DFT results

RbBe2Sb2 (I4/mmm) by r2SCAN+rVV10 -> ρ 4.70 g/cm^3, energy above the lowest-energy combination of other phases 42 meV per atom, E$_{coh}$ 3.04 eV atom⁻¹, D(E$_{F}$) 0.16 per eV per atom